{"formula": "K2Se3Sn", "sg": "P-1", "xc": "HSE06 hybrid DFT", "computed smallest direct gap [eV]": 2.68, "density [g/cc]": 3.44, "formation energy with respect to competing phases [meV/atom]": 7, "experiment": "density = 3.53 g/cm³ (triclinic, single crystal, calculated from X-ray cell)"}
{"formula": "Cl6Hg2Mg", "sg": "C2/m", "xc": "r2SCAN meta-GGA", "computed smallest direct gap [eV]": 2.64}
{"formula": "Pd3Rb2S4", "sg": "P6_222", "xc": "HSEsol", "computed smallest direct gap [eV]": 2.44, "density [g/cc]": 4.70, "formation energy with respect to competing phases [meV/atom]": -69}
{"formula": "CdCsKO2", "sg": "C2/c", "xc": "r2SCAN meta-GGA", "computed smallest direct gap [eV]": 1.78}